Computed values

Calculations on Hf substituting for Ti at the head-to-tail 90° (101) domain wall in tetragonal PbTiO3 (defect of charge 0 located at (0.5, 0.5, 0.5) in the paraelectric parent cell, one per 89 Å² of wall area) with r²SCAN+rVV10 yield a min. Hf bond length (most stable DW site) of 1.99 Å, a Bader charge of Hf at its most stable site at the domain wall of 2.68 e, a minimum bond length at Hf in the domain where the defect is lowest in energy of 1.95 Å and a Bader charge on Hf in the energetically favoured domain of 2.66 e.
With transition-state theory on HSE06-D3(BJ)//r²SCAN+rVV10, we obtain for the reaction AsH3(g) + H* → AsH2* + H2(g) (exchange with a surface group; the two bonds swap partners) at a surface Sn atom next to Ge on H-covered Ge(001)-2×1 (2.56 nm² cell) (remark: not checked against measurements) a decadic logarithm of the rate per available site in 1/s, from the gas phase over the barrier, at 1 Torr and 300 °C of -8.5, a decadic logarithm of the rate per available site in 1/s, from the gas phase over the barrier, at 1 Torr and 400 °C of -6.8, a decadic logarithm of the rate per available site in 1/s, from the gas phase over the barrier, at 1 Torr and 500 °C of -5.5, a log₁₀ of the first-order rate constant for reaction from the adsorbed state, in s⁻¹, at 300 °C of -1.2, a log₁₀ of the first-order rate constant for reaction from the adsorbed state, in s⁻¹, at 400 °C of 0.8 and a log₁₀ of the first-order rate constant for reaction from the adsorbed state, in s⁻¹, at 500 °C of 2.3.
Calculations on vanadium at the Zn position in ordered Mg0.25Zn0.75Se [P-43m] (chemically ordered alloy, elemental reservoirs (Δμi = 0 for all species)) with r²SCAN with HSE06 band edges (remark: not checked against measurements) yield a ΔHf (EF = E_VBM + Eg/2) of 0.45 eV and a most stable charge state with the Fermi level at midgap of 1 e.
Calculations on the gas-phase protolysis Ni(CH2CHCH2)Cp + (CH3)2NNH2 → Ni(CH3N(CH3)NH)Cp + CH3CHCH2 with ωB97X-D3(BJ) yield a ΔS of reaction at 1 bar and 298 K of 10.3 J/(mol K) and a zero-point energy correction to the reaction enthalpy of -2.7 kJ mol⁻¹.